DFT results

Task: estimate the DD-r2SCAN result for a V_O center in ordered Hf0.5Zr0.5O2 [Pc] (an ordered alloy, in its lowest form at each charge) (remark: not checked against measurements).
Answer: relaxation volume (charge +2, Fermi level at the valence band top) 1.0 Å³, relaxation volume (charge +2, Fermi level at the conduction band bottom) 5.3 Å³, slope of the formation energy with tensile biaxial strain in the (001) plane (charge +2, Fermi level at the valence band top) 24 meV/% and slope of the formation energy with tensile strain under uniaxial stress along [100] (charge +2, Fermi level at the valence band top) -12 meV/%

Task: estimate the r2SCAN + Kubo-Greenwood on PBEsol geometries result for Al lattice sites left vacant at random in WAl5 [P6322] (6.2 per 100 lattice sites, or 8% of the Al sites, atoms at rest, averaged over directions) (remark: not checked against measurements; many defects may have changed form on relaxing).
Answer: residual resistivity 144 μΩ cm and residual resistivity per defect concentration 23 μΩ cm per % of sites

Q: What does a collision-limit estimate on r2SCAN-D4//PBE0-D3(BJ) give for the gas-phase reaction InCl2(SH) → InCl2 + SH (remark: not checked against measurements)?
A: The log10 of an upper bound on the high-pressure rate constant in s⁻¹ (200 °C) is -13.5, the log10 of an upper bound on the high-pressure rate constant in s⁻¹ (300 °C) is -8.1 and the log10 of an upper bound on the high-pressure rate constant in s⁻¹ (400 °C) is -4.3.

Task: estimate the RPBE//rev-vdW-DF2 result for the elementary step RuCl2(CO)* + * → RuCl2* + CO* on Al-terminated RuAl(100) (remark: the saddle has no imaginary mode on a rigid slab).
Answer: activation barrier from the adsorbed reactant 1.95 eV

Q: What does HSE06 (relaxed in HSE06) + transition-state theory with r2SCAN prefactors give for an O vacancy in amorphous In-Ga-Zn oxide (In:Ga:Zn = 3:2:1) (174-atom sample no. 2) (remark: a learned potential made the glass; not checked against measurements; the highest saddle's energy is only estimated; corrected for the glass's own relaxation)?
A: The log10 of the defect's diffusivity in cm²/s (charge +2, at 100 °C) is -19.7, the log10 of the defect's diffusivity in cm²/s (charge +2, at 200 °C) is -15.7, the log10 of the defect's diffusivity in cm²/s (charge +2, at 300 °C) is -13.2 and the log10 of the defect's diffusivity in cm²/s (charge +2, at 400 °C) is -11.4.

Q: What does DFT-r2SCAN give for an O_i center in Al3Ti [I4/mmm] (another low site, O next to 3 Al and 1 Ti, 1.61 Å from the nearest ideal Al site)?
A: The shortest O-Al distance is 1.80 Å and the shortest O-Ti distance is 1.99 Å.

Task: estimate the harmonic transition-state theory on r2SCAN+rVV10//rev-vdW-DF2 result for the formation of MoCl* and NH3* from Mo(NH3)Cl* on the Mo/N-terminated (001) facet of β-phase Mo2N (remark: the same calculation in rev-vdW-DF2 missed its lab check on barriers).
Answer: log10 of the forward rate constant in s⁻¹ (200 °C) 3.8, log10 of the forward rate constant in s⁻¹ (300 °C) 5.4 and log10 of the forward rate constant in s⁻¹ (400 °C) 6.5

Q: What does LAK on r2SCAN geometries give for an In atom (bonded to 5 O; 2.94 Å from the defect) at interstitial H (charge -1; as a hydroxyl; nearest metals Ga at 2.4 Å, Ga at 2.4 Å, Ga at 2.6 Å, In at 2.9 Å and In at 3.1 Å) in amorphous In-Ga-O with In:Ga = 1:1 (remark: such values missed their lab check, which had only other elements; a learned potential made the glass; it may ionize in a larger cell; metals trap two of the electrons, and in HSE06 such forms are almost never as stable as charge +1; includes a lasting rearrangement of the glass)?
A: The quadrupole coupling C_Q of ¹¹⁵In is -344 MHz.

Task: estimate the transition-state theory on r2SCAN-D4//PBE0-D3(BJ) result for the gas-phase reaction Co(MeCp)2 + H2O → Co(MeCp)(OH) + MeCpH (remark: not checked against measurements; the saddle lies below the separated products; a ground state's spin is unsure; the products need a change of spin; the barrier from the reactants' complex may be much higher).
Answer: log10 of the rate per molecule in s⁻¹ under 100 Pa of the co-reactant (200 °C) -8.1, log10 of the rate per molecule in s⁻¹ under 100 Pa of the co-reactant (300 °C) -6.3 and log10 of the rate per molecule in s⁻¹ under 100 Pa of the co-reactant (400 °C) -5.0

Q: What does ωB97M-V//PBE0-D3(BJ) give for the gas-phase reaction SiF2Cl2 → SiFCl2 + F?
A: The bond dissociation enthalpy at 298 K is 658.1 kJ/mol, the Gibbs energy of reaction at 298 K and 1 bar is 613 kJ/mol, the Gibbs energy of reaction at 500 K and 1 bar is 581 kJ/mol and the Gibbs energy of reaction at 700 K and 1 bar is 550 kJ/mol.

Q: What does LC-ωPBE-D3(BJ)/SMD//B3LYP-D4 with no outer waters give for the aqueous conversion of [Zn(HO2)2(H2O)3] (trigonal bipyramidal, singlet, ligand bound by 2 O, protonated at O ×2) to [Zn(HO2)2(H2O)2] (tetrahedral, singlet, ligand bound by 2 O, protonated at O ×2) (balanced by liquid water; ligand, in any protonation state: peroxide) (remark: not checked against measurements)?
A: The standard Gibbs energy change at 25 °C is -4.0 kJ/mol.

Q: What does B2GP-PLYP-D3(BJ)//ωB97X-D3(BJ) give for the gas-phase dissociation TaCl5(NCMe) → TaCl5 + MeCN (NCMe: acetonitrile) (remark: not checked against measurements)?
A: The bond dissociation energy at 0 K is 0.94 eV.

Q: What does DFT-HSE06 give for a La_Hf-H_i pair in m-HfO2 (charge +1, spin 1/2, about C1 symmetry, nucleus: O with 2 Hf at 2.05 to 2.10 Å, 1 O at 2.09 Å and 1 La at 2.34 Å, with the most spin)?
A: The principal ¹⁷O hyperfine value (smallest in size) is 21.0 MHz, the principal ¹⁷O hyperfine value (middle in size) is 22.5 MHz, the principal ¹⁷O hyperfine value (largest in size) is -219 MHz and the core-polarization part of the isotropic ¹⁷O hyperfine coupling is 68.9 MHz.

Task: estimate the DFT-HSE06 result for a Ti_Si-V_C pair in 4H-SiC [P63mc] (4H polytype, charge +1, spin 1/2, on the hexagonal site of C and the quasi-cubic site of Si, about Cs symmetry).
Answer: net spin on all the C atoms 0.18 electrons, net spin on all the Si atoms 0.37 electrons and net spin on all the Ti atoms 0.45 electrons

Q: What does ωB97M-V/SMD//B3LYP-D4 give for the first intermediate in the aqueous cleavage of the Si-N bond of Si(NH2)2(OH)-NHSiH3 (a cluster model of silicon nitride) by NH2OH (by its O) (3 further explicit waters, etchant at 1 mol/L, associative path; at this point: adduct)?
A: The Si-N Wiberg bond order (bond to the leaving group) is 0.74, the intrinsic atomic orbital charge on the central Si is 1.72 e and the intrinsic atomic orbital charge on the leaving N is -1.18 e.

Task: estimate the r2SCAN ΔSCF result for a V_Zn center in ZnGaInO4 [P2/m] (Ga and Zn ordered in rows, charge -2, atom: O with 2 Ga at 1.83 to 1.96 Å and 1 Zn at 1.91 Å, 2.1 Å from the defect) (remark: such values missed their lab check).
Answer: core-level O 1s binding-energy shift (relative to the same site in the perfect crystal) -1.34 eV, core-level O 1s binding-energy shift (relative to the mean over O's sites in the perfect crystal) -1.26 eV, initial-state part of the O 1s shift (relative to the same site in the perfect crystal) -1.43 eV and final-state (screening) part of the O 1s shift (relative to the same site in the perfect crystal) 0.09 eV

Q: What does DFT-r2SCAN give for the CsCl-type NiAl(110) / 4 atomic planes of hcp Ru(0001) / CsCl-type NiAl(110) junction (listed from the bottom up, matched at 7:13:7 surface cells, strained by up to 1.4%, close-packed rows parallel) (remark: this method missed its lab check; an idealized interface)?
A: The work of adhesion (between the Ru and the upper NiAl) is 4.08 J/m².

Q: What does scalar-relativistic r2SCAN give for a pair of neutral N and Kr atoms in vacuum (lowest electronic state found, spin-unrestricted)?
A: The net number of unpaired spins (0.125 Å apart) is 1, the net number of unpaired spins (0.15 Å apart) is 1, the net number of unpaired spins (0.2 Å apart) is 1, the net number of unpaired spins (0.25 Å apart) is 1, the net number of unpaired spins (0.4 Å apart) is 1 and the net number of unpaired spins (0.45 Å apart) is 1.

Q: What does rev-vdW-DF2 give for the surface step CH3N(C)CH2CN(CH2)CH3* + O* → CH3N(C)CH2CN(CH)CH3* + OH* on the (111) face of nickel (remark: this method missed its lab check)?
A: The activation barrier from the separately adsorbed reactants is 1.28 eV.

Q: What does binary-encounter-Bethe (BEB) theory on Hartree-Fock orbitals with an ωB97M-V threshold give for gaseous CuCl(N2) (name: chloro(dinitrogen)copper) (remark: not checked against measurements; Hartree-Fock's electronic state may differ from DFT's)?
A: The electron-impact ionization rate coefficient (Maxwellian electrons, kT = 2 eV) is 2.7e-16 m³/s, the electron-impact ionization rate coefficient (Maxwellian electrons, kT = 3 eV) is 2e-15 m³/s, the electron-impact ionization rate coefficient (Maxwellian electrons, kT = 5 eV) is 1.2e-14 m³/s and the electron-impact ionization rate coefficient (Maxwellian electrons, kT = 10 eV) is 5.8e-14 m³/s.

Q: What does ωB97M-V/SMD//B3LYP-D4 with 12 explicit outer waters plus a DLPNO-CCSD(T) correction found without them give for the loss of H⁺ from [VO(O2)2(H2O)]⁻ to give [VO(O2)2(OH)]²⁻ in aqueous solution (ligand, in any protonation state: peroxide) (remark: the same calculation in ωB97M-V/SMD missed its lab check; the method's mean absolute error on like measurements is 1.9 log units; a large T1 diagnostic)?
A: The pKa at 25 °C is 11.3.

Q: What does DFT-r2SCAN give for N on O's site in amorphous Ga-Zn oxide (Ga:Zn = 1:1) (charge +1, as N bonded to an O, with O bonded to Zn at 1.94 Å, Ga at 1.98 Å, and N bonded to Ga at 1.94 Å, Ga at 1.96 Å, Ga at 2.01 Å) (remark: a learned potential made the glass)?
A: The O-N bond length is 1.570 Å, the highest harmonic wavenumber of the defect's atoms, with the host held is 764 cm-1, the Bader charge of that O is -0.88 e and the Bader charge of that N is -0.97 e.

Task: estimate the transition-state theory on r2SCAN+rVV10 result for the reaction [C4H9S]* + AlCl3 → Cl* + [C4H9S]AlCl2* at a full inhibitor layer of butanethiol (bound by BuSH → C4H9S* + ½ H2; 5.7 per nm²), less one molecule per cell, on bare Ru(0001) (1.57 nm² cell, gas at 10 Pa) (remark: not checked against measurements; a higher saddle may lie on the way; an unconfirmed saddle; with estimated vibrations).
Answer: Arrhenius activation energy of the reaction from the adsorbed state (250 °C) 0.77 eV, log10 of the prefactor of the reaction from the adsorbed state in s⁻¹ (250 °C) 13.1, log10 of the rate constant of the reaction from the adsorbed state in s⁻¹ (250 °C) 5.7, log10 of the reverse rate constant in s⁻¹ (250 °C) 12.5 and log10 of the forward rate per site in s⁻¹, ignoring the reverse reaction (250 °C) 4.3

Q: What does PBE0-D3(BJ)//ωB97X-D3(BJ) give for the gas-phase dissociation SiHMe(OEt)2 → SiH(OEt)2 + CH3 (remark: not checked against measurements)?
A: The bond dissociation energy at 0 K is 3.89 eV.